With MACE-MPA-0 (machine-learned potential), we obtain for Ta3GeO8 (I-42m) an energy of formation of -2.51 eV per atom.
Calculations on Pb5HgS3Te3 (P3m1) with PBE yield an energy of formation of -0.27 eV per atom.
Calculations on SmCo9Si4 (I4/mcm) with PBE yield an energy of formation of -0.48 eV per atom.
With r2SCAN, we obtain for BaNi2AsSb (I4mm) (remark: doubtful: it includes the strain energy of another functional's geometry) an energy of formation of -0.63 eV per atom.